Calculated properties

Calculations on the ligand transfer F* + SiH2Cl2 → Cl* + SiH2FCl, which hands Cl to a top Ga atom (originally bonded to 3 F and 2 O) on fluorinated β-Ga2O3(010) with 11.6×10¹⁴ F/cm² (simulation cell with a 1.37 nm² cross-section parallel to the surface) with r2SCAN+rVV10 (remark: the ligand ends on another atom; the surface is metastable, as it has a lower form) yield a Cl-Ga distance of the target bond in the product of 3.57 Å.